{"formula": "atomic O adsorbed on clean W(110)", "case": "adsorbate loading of 0.88 per nm²", "xc": "rev-vdW-DF2", "shortest bond from adsorbate O to surface W [Å]": 2.05}